First-principles data

FePd₂Au [P4/mmm], (110) surface, 5.9 Å thin film
functional: BLYP
work function: 4.4 eV

Ta₁₀Ge₇ [P3̄1m], (101̄1) surface, 8.4 Å thin film
functional: DFT (LDA)
work function: 4.3 eV

CoGaGe [F4̄3m], (110) surface, 7.9 Å thin film
functional: DFT-PBEsol
work function: 4.6 eV

SrNiCuSi [P6̄m2], (112̄0) surface, 8.1 Å thin film
functional: DFT-r2SCAN
work function: 3.3 eV

Y2PtIn [P4/mmm], (110) surface, 10.0 Å film
functional: rMS-RPBEl
work function: 3.2 eV

Fe₈Si [I4/mmm], (101) surface, 9.3 Å thin film
functional: HISS
remark: doubtful
work function: 3.8 eV

Ni₂HfGe₂ [I4/mmm], (100) surface, 3.8 Å thin film
functional: HISS
work function: 4.6 eV

YAuCuIn, (110)-oriented film, ≈10-Å-thick layer
functional: rev-vdW-DF2
work function: 4.0 eV

InSn₃, (0001)-oriented film, about 11 Å thick, with gallium in place of the outermost indium
functional: DFT-PBEsol
work function: 4.2 eV

Fe₂P [Pnma], (100) surface, 11.0 Å thin film
functional: DFT-r2SCAN
remark: doubtful
work function: 3.8 eV

WSi [P4/nmm], (110) surface, 11.2 Å thin film
functional: DFT-PBEsol
work function: 4.6 eV

Au₇Ag₅ [C2/m], (010) surface, 4.3 Å thin film
functional: BEEF-vdW
work function: 5.1 eV

CaY₂Au₂CuIn₃ [Amm2], (110) surface, 3.6 Å thin film
functional: DFT (LDA)
work function: 2.9 eV

HfFeRhAl, (110)-oriented film, about 9 Å thick, with indium in place of the outermost aluminum
functional: DFT-r2SCAN
remark: doubtful
work function: 4.2 eV

Ir₈Rh, (100)-oriented film, approx. thickness: 8 Å, orientation: {110} (parent cubic basis)
functional: DFT-r2SCAN
work function: 4.9 eV

MoReS₄ [Pmmn], two-dimensional (2D) nanosheet, 2-layer
functional: rev-vdW-DF2
work function: 4.7 eV

ScTiNi [Pnma], (001) surface, 3.7 Å film
functional: HISS
work function: 2.8 eV

TiW₂ [I4/mmm], (001) surface, 19.0 Å thin film
functional: DFT-PBEsol
work function: 4.2 eV

HfNb₂Mo₈ [C2/m], (100) surface, 7.8 Å thin film
functional: r²SCAN+rVV10+SOC
work function: 4.0 eV

Sc₃RuAg₂, (110)-oriented film, ~9 Å thick, indexed on the ordered crystal's axes, outermost Ag replaced by Cu
functional: HSE12
work function: 3.5 eV

TaRh3 [P63/mmc], (0001) surface, 6.6 Å film
functional: optB88-vdW
work function: 5.2 eV

TaGeSb [P4/nmm], (100) surface, 7.4 Å thin film
functional: HISS+SOC
work function: 4.6 eV

La₅AgZn₄, (110)-oriented film, ≈8-Å-thick layer
functional: DFT-HSE06
work function: 3.1 eV

Sc₂AsSb [P4/mmm], (110) surface, 16.9 Å thin film
functional: optB86b-vdW
work function: 4.5 eV

Rh₂Pt [I4/mmm], (100) surface, 6.8 Å thin film
functional: DFT-PBEsol
work function: 4.9 eV

TiMoAlC [P6₃mc], (112̄0) surface, 4.5 Å thin film
functional: DFT-PBEsol
work function: 3.4 eV

MgTi [P4/nmm], (101) surface, 10.9 Å film
functional: DFT-HSE06
work function: 3.6 eV

TaNb₄ [I4/m], (001) surface, 8.2 Å thin film
functional: DFT-HSE06
work function: 3.5 eV

LaSc₅Zn₄ [P4/mmm], (110) surface, 9.4 Å thin film
functional: DFT-HSE06
work function: 3.6 eV

Ti₃Zn₂Ga [P4/mmm], (110) surface, 5.9 Å thin film
functional: DFT-r2SCAN
work function: 3.9 eV

WCr₃ [Fm3̄m], (110) surface, 8.2 Å thin film
functional: DFT-HSE06
work function: 4.8 eV

TiRh₃ [P6₃/mmc], (101̄1) surface, 9.5 Å thin film
functional: TASK
work function: 3.9 eV